Computed values

With DFT-r2SCAN, we obtain for Mo3Al (Pm-3n) (Cr3Si-type structure, in shear on (001) along [010], other stresses relaxed) (remark: not checked against measurements) an engineering shear strain at the peak stress of 31.5 %.
Calculations on vacant O site near the boundary between Al2O3 and GaN(0001) (1.7 Å into the amorphous Al2O3 from interface 2, the N face, (000-1), of GaN against Al2O3, total charge +1, reaction: H in the O vacancy → the vacancy + H on a nearby anion) with HISS (remark: one path at one site in one model; an end point may not be fully relaxed; more than one step, with one saddle converged; the path dips below its end; not checked against measurements) yield a reverse barrier of 0.30 eV.
With RPBE//rev-vdW-DF2, we obtain for SiH3N(CH3)2 adsorbed on Ru/Si-terminated CsCl-type RuSi(110) precovered with 4.1 N(CH3)2 per nm² (0.97 nm² cell) (remark: the same calculation in rev-vdW-DF2 missed its lab check on clean surfaces; the surface itself rearranges; the layer rearranges into a higher form than its reference, and a lower one may exist; a pose with a barely broken bond is lower; an adsorbed state may be short-lived; it may split as it lands) a change in adsorption energy from the clean surface (positive if weaker) of 1.71 eV.
With RPBE-D3//r2SCAN+rVV10, we obtain for PH3 on GaN(10-10) with full OH coverage of the top Ga atoms and full H coverage of the top N atoms (one per atom) (coverage 1.01 per nm², intact) (remark: not checked against measurements) an adsorption energy (negative if bound) of -0.30 eV.
With transition-state theory with Eckart tunneling on PBE0-D3(BJ)//ωB97X-D3(BJ), we obtain for the exchange reaction Nb(CH3)3F2(g) + Al(CH3)3(g) → Nb(CH3)4F(g) + Al(CH3)2F(g) (remark: not checked against measurements) a log10 of the rate constant in cm³ molecule⁻¹ s⁻¹ (100 °C, high-pressure limit) of -17.9, a log10 of the rate constant in cm³ molecule⁻¹ s⁻¹ (200 °C, high-pressure limit) of -17.3, a log10 of the rate constant in cm³ molecule⁻¹ s⁻¹ (300 °C, high-pressure limit) of -16.8 and a log10 of the rate constant in cm³ molecule⁻¹ s⁻¹ (400 °C, high-pressure limit) of -16.5.
With B3LYP-D4/C-PCM with no outer waters, we obtain for [NbO(C2H3O2)(OH)2(H2O)2] in aqueous solution (distorted octahedral, singlet, ligand bound by 1 carboxyl O; ligand, in any protonation state: acetate) a bond length from Nb to the ligand's carboxyl O of 2.079 Å, a bond length from Nb to oxo of 1.733 Å, a bond length from Nb to hydroxide of 1.943 Å, a shortest bond length from Nb to water of 2.228 Å and a longest bond length from Nb to water of 2.451 Å.
With DD-PBE0 on HSE06 geometries, we obtain for Ge on La's site next to interstitial H in hexagonal La2O3 (P-3m1) (charge +1, spin 1/2, about Cs symmetry, nucleus: La with 7 O at 2.34 to 2.68 Å, 3.46 Å from the atom with the most spin, mean of 2 alike) (remark: this charge is never the stable one) a net spin on the atom (in its Voronoi cell) of 0.005 electrons.
Calculations on Te_O in B4 ZnO (in its lowest form at each charge) with DFT-HSE06 (remark: not checked against measurements) yield a relaxation volume (charge +1, Fermi level at the valence band top) of 22.5 Å³, a relaxation volume (charge +1, Fermi level at the conduction band bottom) of 25.1 Å³, a slope of the formation energy with tensile biaxial strain in the (001) plane (charge +1, Fermi level at the valence band top) of -292 meV/% and a slope of the formation energy with tensile strain under uniaxial stress along [100] (charge +1, Fermi level at the valence band top) of -82 meV/%.
With transition-state theory on RPBE with r2SCAN+rVV10's prefactor, we obtain for one adsorbed Sn atom on an Ta(100) substrate (remark: the same calculation in r2SCAN+rVV10 missed its lab check on barriers) a rate per path of hopping in the easiest direction (25 °C) of 3.5e-13 s⁻¹, a rate per path of hopping in the easiest direction (100 °C) of 3.7e-08 s⁻¹, a rate per path of hopping in the easiest direction (250 °C) of 0.020 s⁻¹ and a rate per path of hopping in the easiest direction (400 °C) of 30 s⁻¹.
Calculations on the tetragonal polymorph of HfO2 (P42/nmc) with 3.12% of its cation sites taken by Y and 3.12% by P (stress-free, one quasi-random Hf30YPO64 cell) with DFT (LDA) (remark: not checked against measurements) yield a shortest edge of the pseudocubic cell of 5.011 Å, a middle edge of the pseudocubic cell of 5.019 Å and a longest edge of the pseudocubic cell of 5.094 Å.
Calculations on a nearest-neighbor Si_Hf–Li_i pair in baddeleyite-type HfO2 (charge 0, spin 1/2, about C1 symmetry, nucleus: Li with 5 O at 1.90 to 2.21 Å, 1 Si at 2.36 Å and 4 Hf at 2.63 to 2.80 Å, part of the defect, 2.36 Å from the atom with the most spin) with DFT-HSE06 (remark: this charge is never the stable one) yield an isotropic ⁷Li hyperfine coupling a of 28.7 MHz, an axial ⁷Li hyperfine coupling b (A∥ = a + 2b) of 5.49 MHz, a quadrupole coupling eQVzz/h of ⁷Li of -0.11 MHz, a net spin on the atom (in its Voronoi cell) of 0.119 electrons, a net s spin on the atom (in its PAW sphere) of 0.003 electrons and a net p spin on the atom (in its PAW sphere) of 0.010 electrons.
With DFT-HSE06, we obtain for an O vacancy holding one H (charge 0; as H on metal; the missing O was bonded to 4 In; nearest metals In at 2.4 Å, In at 2.5 Å, In at 2.5 Å, In at 2.5 Å and In at 2.6 Å) in amorphous In2O3 (a-In2O3) (remark: not checked against measurements; a learned potential made the glass; it may ionize in a larger cell) an energy relative to the mean of the two neighbouring charge states (positive if this form is never stable) of 1.38 eV.
Calculations on an O atom (bonded to 4 In; 3.45 Å from the defect) at interstitial H (charge -1; as a hydroxyl; nearest metals Zn at 2.5 Å, In at 2.6 Å, In at 2.6 Å, Zn at 2.7 Å and In at 2.9 Å) in amorphous oxide of In and Zn in the atomic ratio 2:1 with LAK on r2SCAN geometries (remark: such values missed their lab check; a learned potential made the glass; it may ionize in a larger cell; metals trap two of the electrons, and in HSE06 such forms are almost never as stable as charge +1; includes a lasting rearrangement of the glass; the sign means little, as η is near 1) yield a quadrupole coupling C_Q of ¹⁷O of -1.36 MHz.
With DFT-r2SCAN, we obtain for the Mn_Ir + C_i defect complex in cubic Ir (Fm-3m, cubic) (108-site supercell) a Mn-C distance (in the most stable configuration found) of 2.05 Å.
With LAK on r2SCAN geometries, we obtain for an O atom (bonded to 2 Ga and 1 Zn; 3.02 Å from the defect) at an O vacancy holding two H (charge +2; as one H on metal and a hydroxyl; the missing O was bonded to 2 Ga and 1 Zn; nearest metals Ga at 1.8 Å, Zn at 2.2 Å, Ga at 2.9 Å, Zn at 3.1 Å and Ga at 3.2 Å) in amorphous oxide of Ga and Zn in the atomic ratio 1:1 (remark: such values missed their lab check; a learned potential made the glass) a quadrupole coupling C_Q of ¹⁷O of 5.61 MHz.
With HSE06 + one-dimensional multiphonon theory, we obtain for Mn_Al in rhombohedral perovskite AlLaO3 (net spin 3 μB at charge +1 and 4 μB at charge 0) (remark: from an extrapolated curve; other routes probably dominate; such values missed their lab check badly, and real capture can be far faster) a direct multiphonon capture cross-section at 300 K (electron capture at charge +1) of 1.6e-20 cm², a direct multiphonon capture cross-section at 150 K (electron capture at charge +1) of 3.2e-21 cm², a direct multiphonon capture cross-section at 450 K (electron capture at charge +1) of 7.6e-20 cm², a direct multiphonon capture coefficient at 300 K (electron capture at charge +1) of 2.5e-13 cm³/s and an activation energy of the capture cross-section near 300 K (electron capture at charge +1) of 0.09 eV.
With HSE06 on r2SCAN geometries, we obtain for a Ga atom (with a share of the trapped electrons; neighbours O at 1.87, 1.88 and 1.91 Å; nearest metal Ga at 2.50 Å; 1.5 Å from the defect) at an O vacancy (charge 0; the missing O was bonded to 3 Ga; nearest metals Ga at 1.5 Å, Ga at 1.6 Å, Ga at 2.1 Å, Ga at 3.2 Å and Ga at 3.4 Å) in amorphous Ga2O3 (a-Ga2O3) (remark: such values missed their lab check; a learned potential made the glass) a quadrupole coupling C_Q of ⁷¹Ga of -20.1 MHz and a field-gradient asymmetry η of 0.54.
Calculations on the ligand transfer F* + BBr3 → Br* + BFBr2, which hands Br to a top Al atom (originally bonded to 6 F) on α-AlF3(01-12) at its sixfold site (1.92 nm² cell) with r2SCAN+rVV10 yield a length of the new Br-Al bond in the product of 2.31 Å.
With RPBE on r2SCAN geometries, we obtain for chromium diffusion via vacancies in cubic AlNi (Pm-3m, cubic) (on Ni's site, paired with a vacancy of Ni) a magnetic moment of Cr (in the lowest state) of 2.62 μB.
With DFT-HSE06, we obtain for Cd on Al's site in wurtzite AlN (P63mc) (charge +1, spin 1, about C1 symmetry, nucleus: Al with 4 N at 1.87 to 1.89 Å, 1.89 Å from the atom with the most spin, the higher in isotropic coupling's size of 2 such) (remark: the isotropic part lacks core polarization) an isotropic ²⁷Al hyperfine coupling a of -14.5 MHz and an axial ²⁷Al hyperfine coupling b (A∥ = a + 2b) of 0.69 MHz.
With LAK on r2SCAN geometries, we obtain for an O atom (bonded to 2 In and 1 Ga; 3.44 Å from the defect) at an O vacancy (charge 0; the missing O was bonded to 2 In, 1 Ga and 1 Zn; nearest metals In at 1.7 Å, In at 1.9 Å, Zn at 2.6 Å, Ga at 3.2 Å and Ga at 3.3 Å) in In-Ga-Zn oxide (amorphous, 5:1:3 metal atomic ratio) (remark: such values missed their lab check; a learned potential made the glass) a quadrupole coupling C_Q of ¹⁷O of 4.46 MHz.
With RPBE//rev-vdW-DF2, we obtain for the reaction NiCp(NO)* → Ni(cyclo[CCHCHCHCH])(NO)* + H* on Ni-terminated δ-Ni2Si(100) (axes b < a < c) precovered with 2.9 N(CH3)2 per nm² (1.05 nm² cell) (remark: the layer rearranges into a higher form than its reference, and a lower one may exist; an adsorbate's ring lies on the surface, and has nearly left its metal; the surface itself rearranges) an activation barrier from the adsorbed reactant of 1.00 eV.
With optB86b-vdW on r2SCAN geometries, we obtain for migration of the iron interstitial in orthorhombic TiSi (Pnma, orthorhombic) (axes b < c < a) (remark: not checked against measurements) a migration barrier (along [010]) of 1.50 eV, a migration barrier (in all three dimensions) of 1.98 eV and a solution energy at the highest saddle (against bulk Fe) of 3.47 eV.
Calculations on a polar o-phase (Pca21) Hf0.5Zr0.5O2 (111) layer between two grounded Ir (111) contacts (6 cation planes thick, ordered alloy, fcc Ir strained to fit the film, abrupt single-domain model, polarization counted from cubic fluorite, with 1/2 O removed and 1/2 F added for each outermost cation at its top interface) with LDA on r2SCAN+rVV10 geometries (remark: not checked against measurements; such voltages were far off in lab checks, mostly with the wrong sign) yield a built-in voltage (top electron barrier minus bottom, at zero displacement field) of -0.20 V.